Relaxed structures from a DFT study of perovskite BaTiO3 with 1 Mg for Ti and 2 Nb for Ti in 8 formula units; lowest arrangement found, stress-free

They can include metastable forms, forms that only their symmetry keeps from distorting, and reference structures, such as a clean host or a free molecule. Many lattices were held, and may come from another functional. Learned potentials proposed many of the starting structures, and made any amorphous part.

A crystal, started in the perovskite structure (8 Ba, 1 Mg, 2 Nb, 24 O and 5 Ti atoms), loosely relaxed in PBEsol with the lattice free:
40
Lattice="8.0352 -0.0064 0.0038 -0.0064 8.0685 -0.0013 0.0038 -0.0013 8.0243" pbc="T T T"
Ba 4.029 0.064 0.027
Ba 7.993 0.063 0.034
Ba 4.024 4.021 0.041
Ba 8.001 4.013 0.045
O 2.029 6.04 0.004
O 6.045 6.015 0.061
Ti 5.997 6.118 1.93
Mg 2.008 2.01 2.006
O 4.137 1.987 1.987
O 7.918 1.986 1.989
O 6.027 4.018 2.026
O 2.016 4.103 2.026
O 0 6.037 2.029
O 4.04 6.034 2.03
Nb 1.987 6.052 1.981
O 2.013 7.982 2.024
O 6.024 7.967 2.022
Ti 6.022 2.117 2.081
Ba 4.024 0.062 3.97
Ba 7.995 0.057 3.974
O 6.029 1.998 4.027
Ba 4.02 4.033 3.983
Ba 8.005 4.026 3.984
O 2.018 1.988 4.084
O 2.028 6.041 4.057
O 6.047 6.015 4.071
Ti 5.922 6.143 5.943
O 0.003 1.998 6.009
O 4.041 1.996 6.011
Nb 1.993 2.077 6.017
O 2.028 4.023 6.028
O 6.048 3.965 6.029
O 0.077 6.027 6.044
O 4.076 6.022 6.044
Ti 1.908 6.126 5.99
O 2.023 8.019 6.027
O 6.042 7.996 6.028
Ti 6.004 2.117 6.068
O 2.019 1.987 7.952
O 6.031 1.995 7.954

A crystal, started in the perovskite structure (Ba8MgNb2Ti5O24), relaxed in PBEsol with the lattice free:
{"group": "Cm", "cell": {"a": 11.399, "b": 11.373, "c": 8.031, "beta": 90.11}, "sites": [["Ba", "2a", 0.0058, 0, 0.5029], ["Ba", "2a", 0.0062, 0, 0.0068], ["Ba", "2a", 0.497, 0, 0.5027], ["Ba", "2a", 0.4972, 0, 0.0094], ["Ba", "4b", 0.2514, 0.2457, 0.5027], ["Ba", "4b", 0.2517, 0.2454, 0.0079], ["Mg", "2a", 0.2555, 0, 0.7538], ["Nb", "4b", 0.0015, 0.2468, 0.7556], ["O", "2a", 0.2578, 0.5, 0.994], ["O", "2a", 0.2578, 0, 0.0183], ["O", "2a", 0.258, 0.5, 0.4964], ["O", "2a", 0.258, 0, 0.489], ["O", "4b", 0.0068, 0.2502, 0.5008], ["O", "4b", 0.0069, 0.2503, 0.0036], ["O", "4b", 0.127, 0.1307, 0.7528], ["O", "4b", 0.1311, 0.1254, 0.2535], ["O", "4b", 0.1331, 0.3773, 0.7513], ["O", "4b", 0.1354, 0.3772, 0.2512], ["O", "4b", 0.3807, 0.3752, 0.7511], ["O", "4b", 0.3854, 0.373, 0.251], ["O", "4b", 0.3864, 0.1298, 0.2534], ["O", "4b", 0.3865, 0.1286, 0.7528], ["Ti", "2a", 0.243, 0, 0.2541], ["Ti", "2a", 0.2436, 0.5, 0.2663], ["Ti", "2a", 0.2466, 0.5, 0.7657], ["Ti", "4b", 0.4947, 0.2521, 0.2563]]}

A crystal, started in the perovskite structure (Ba8MgNb2Ti5O24), relaxed in r2SCAN+rVV10 with the lattice free:
{"group": "Cm", "cell": {"a": 11.44, "b": 11.412, "c": 8.055, "beta": 90.12}, "sites": [["Ba", "2a", 0.006, 0, 0.503], ["Ba", "2a", 0.0063, 0, 0.0065], ["Ba", "2a", 0.4973, 0, 0.5026], ["Ba", "2a", 0.4975, 0, 0.0091], ["Ba", "4b", 0.2516, 0.2457, 0.5028], ["Ba", "4b", 0.2519, 0.2455, 0.0076], ["Mg", "2a", 0.2555, 0, 0.7538], ["Nb", "4b", 0.0012, 0.2466, 0.7558], ["O", "2a", 0.2576, 0, 0.0183], ["O", "2a", 0.2576, 0.5, 0.9934], ["O", "2a", 0.2577, 0, 0.4889], ["O", "2a", 0.2578, 0.5, 0.4961], ["O", "4b", 0.0067, 0.2502, 0.5008], ["O", "4b", 0.0068, 0.2503, 0.0033], ["O", "4b", 0.1267, 0.1308, 0.7529], ["O", "4b", 0.1312, 0.125, 0.2534], ["O", "4b", 0.1333, 0.3776, 0.7515], ["O", "4b", 0.1357, 0.3776, 0.2515], ["O", "4b", 0.3809, 0.3748, 0.7512], ["O", "4b", 0.3856, 0.3726, 0.2512], ["O", "4b", 0.3865, 0.1289, 0.7528], ["O", "4b", 0.3868, 0.1304, 0.2534], ["Ti", "2a", 0.2425, 0, 0.2541], ["Ti", "2a", 0.2433, 0.5, 0.2665], ["Ti", "2a", 0.2461, 0.5, 0.7658], ["Ti", "4b", 0.4944, 0.2521, 0.2565]]}

A crystal, started in the perovskite structure (Ba8MgNb2Ti5O24), relaxed in LDA with the lattice free:
{"group": "Cm", "cell": {"a": 11.264, "b": 11.252, "c": 7.969, "beta": 90.06}, "sites": [["Ba", "2a", 0.0067, 0, 0.5025], ["Ba", "2a", 0.0072, 0, 0.0069], ["Ba", "2a", 0.498, 0, 0.5022], ["Ba", "2a", 0.4982, 0, 0.0088], ["Ba", "4b", 0.2525, 0.2457, 0.5023], ["Ba", "4b", 0.2527, 0.2454, 0.0078], ["Mg", "2a", 0.2551, 0, 0.754], ["Nb", "4b", 0.003, 0.2485, 0.7548], ["O", "2a", 0.2569, 0.5, 0.9952], ["O", "2a", 0.257, 0, 0.0178], ["O", "2a", 0.2571, 0, 0.4899], ["O", "2a", 0.2571, 0.5, 0.4971], ["O", "4b", 0.0062, 0.2503, 0.5009], ["O", "4b", 0.0063, 0.2503, 0.0044], ["O", "4b", 0.1266, 0.1295, 0.7532], ["O", "4b", 0.1303, 0.1261, 0.2537], ["O", "4b", 0.1321, 0.3768, 0.7512], ["O", "4b", 0.1341, 0.3766, 0.2513], ["O", "4b", 0.3793, 0.3759, 0.7512], ["O", "4b", 0.3841, 0.3735, 0.2512], ["O", "4b", 0.3847, 0.1285, 0.7532], ["O", "4b", 0.3852, 0.1287, 0.2537], ["Ti", "2a", 0.2455, 0.5, 0.2653], ["Ti", "2a", 0.2464, 0, 0.2542], ["Ti", "2a", 0.2507, 0.5, 0.7651], ["Ti", "4b", 0.4969, 0.252, 0.2552]]}
